DFT results

| Formula | Symmetry | Functional | CIE L* | a* value | Color parameter b* | Metric chroma C*ab |
|---|---|---|---|---|---|---|
| V-Ru-Ir compound V4Ru3Ir | No. 47 | DFT (r2SCAN) | 80 | 3 | -2 | 3 |
| Sc2PSe | R-3m | DFT (r2SCAN) | 59 | 0.00 | -6 | 6 |